Computed values

Ti$_{36}$Al$_{24}$O$_{40}$ (amorphous), rapidly cooled from the liquid state
functional: PBEsol
remark: its elements have begun to separate, so it may depend on the cell's size; not fully relaxed; a learned potential made the glass
typical d$_{NN}$(Al–Al): 2.65 Å
typical distance from Al to its nearest Ti neighbor: 2.71 Å
typical distance from Al to its nearest O neighbor: 2.57 Å
typical d$_{NN}$(Ti–Ti): 2.78 Å
typical distance from Ti to its nearest O neighbor: 1.97 Å
typical d$_{NN}$(O–O): 2.54 Å

cubic OsAl (space group Pm$\bar{3}$m), site-exchange disorder, long-range order parameter S = 0.00 (S = 1 fully ordered, S = 0 fully random), ferromagnetic starting moments
functional: PBEsol
remark: the lattice partly rebuilt itself on relaxing; a cell changed shape, which a film might not allow; relaxed without spin
typical nearest-neighbor distance d(Al–Al): 2.66 Å
typical nearest-neighbor distance from Al to Os: 2.57 Å
typical nearest-neighbor distance d(Os–Os): 2.65 Å